DFT results

At the BEEF-vdW level, a neutral Pd-site vacancy (5-fold site) in Sn4InPd3La2 (P-4m2) (relative to the pure elements, supercell of 30 atoms) (remark: doubtful: it includes the strain energy of another functional's geometry) shows an energy of formation of 0.7 eV. At the rVV10 level, Sn4Zr2S5ClSe6 (Pm) (dopants close together) shows an E(pair) − E(isolated defects) of 0.091 eV. According to PBEsol, Zn2MgF6(10-10) surface (P-31m) (d_slab = 8.8 Å) has a valence band maximum below the vacuum level of 7.9 eV. At the WC level, TaLi2O3(010) surface (C2/m) (d_slab = 8.8 Å) shows a valence band maximum below the vacuum level of 3.9 eV.